DFT results

ordered Ta1.25Nb0.75MnIn (space group I4mm)
functional: GAM
remark: doubtful: it includes the strain energy of another functional's geometry
Nb2MnIn–Ta2MnIn mixing energy (P4/mmm endmembers as reference): 0.145 meV per atom

Y4CN (space group Imma)
functional: r²SCAN
N(E) within ~0.4 eV of EF: 0.723 states/eV per atom

ZrZn3 (space group P6_3/mmc), (0001) surface plane, 6.5 Å thick layer
functional: WC
theoretical band gap: 0.00 eV

ordered Ba1.5Sr0.5NiH4 (space group Amm2)
functional: PET-OMat-S (machine-learned potential)
transverse wave speed cT in a polycrystalline solid: 1.806 km/s
Debye temperature ΘD from the average sound velocity: 233.9 K

magnesium cyanamide (space group I-42d), (110) surface plane, 6.3 Å thick layer
functional: MS1
theoretical band gap: 4.77 eV

BaRh2Zn (space group R-3m), (10-10) surface plane, 7.7 Å thick layer
functional: r²SCAN
E_surf: 1.27 J/m²

In3La2YGa3 (space group Amm2)
functional: r²SCAN
cell volume per atom: 24.9 Å³/atom

NbNi2Zn3 (space group P4/mmm)
functional: GGA-PBEsol
softest optical mode frequency at q = 0 (negative if unstable): 119.4 1/cm

ordered MgS0.25Te0.75 (space group Pmn2_1), S-site As, 1 out of 4
functional: GGA-PBEsol
substitutional energy: 3.18 eV

V2ReMoS8 (space group Pmm2), neutral O interstitial defect, 24 atoms per supercell
functional: r2SCAN+rVV10
N(E) within ~0.4 eV of EF: 0.310 states/eV per atom

NiAl5 (space group P-3m1)
functional: MACE-MPA-0 (machine-learned potential)
cell volume per atom: 15.2 Å³/atom

Rh2NiZn3 (space group P-3m1), (10-10) surface plane, 10.8 Å thick layer
functional: HSE12s
electron work function: 4.50 eV